## monoclinic MgWO₄ (010) on orthorhombic Si₂CN₄ (100)
r2SCAN+rVV10 with HSE06 band edges results
valence offset (film less substrate): -1.95 eV
conduction offset (film less substrate): -2.90 eV

## a-Ta₀.₆La₀.₄O₂.₁/Si₃Ge
r2SCAN results
remark: a learned potential made the glass; this method failed its lab check
insulator density: 6.971 g/cm³
insulator's optical permittivity: 3.985

## orthorhombic GeS (100) covered by hexagonal Zr (0001)
r2SCAN+rVV10 results
shortest distance across: 2.51 Å
interface dipole: -0.31 eV

## Pmmn RuB2(110) on P21/c NdS2(100)
r2SCAN+rVV10 with HSE06 band edges results
remark: this method failed a lab check: a barrier's change between two metals on one substrate; 4f levels left out
electron barrier: -0.27 eV
hole barrier: 1.29 eV

## cubic YSb (100) covered by tetragonal TiH₂ (101)
r2SCAN+rVV10 results
work of separation: 1.09 J/m²
shortest distance across: 2.22 Å
contact potential: 0.20 eV

## crystalline W₃VC₄ deposited on a-Al₂O₃, with 2 interfacial O atoms per nm²
r2SCAN with HSE06 band edges results
remark: a learned potential made the glass; doubtful
hole barrier: 3.284 eV

## Ga (010) on a ZrSiO₄ (101) (zircon type) substrate
r2SCAN+rVV10 with HSE06 band edges results
electron barrier: 2.52 eV

## Nb (110) on a ZrN (110) (rock salt type) substrate
r2SCAN+rVV10 results
work of separation: 3.79 J/m²
work of adhesion (at most twice the metal's surface energy): 3.79 J/m²
contact angle: 58 degrees
spacing: 2.33 Å

## film of Zr₂Ag on SiGe (110)
r2SCAN results
interface energy: -1.29 J/m²

## cubic LaAlO₃ (110) covered by cubic ZnS (110)
r2SCAN+rVV10 results
work of separation: 1.37 J/m²
shortest distance across: 2.00 Å
interface dipole: 1.45 eV

## hexagonal Ti (0001) covered by ferroelectric orthorhombic ZrO₂ (210)
r2SCAN+rVV10 results
remark: this method missed its lab check
electronic permittivity of the film along the normal: 5.01

## film of orthorhombic NiGe (101) on tetragonal GeO₂ (110)
r2SCAN+rVV10 with HSE06 band edges results
remark: this method failed a lab check: a barrier's change between two metals on one substrate
electron barrier: 0.90 eV
hole barrier: 2.85 eV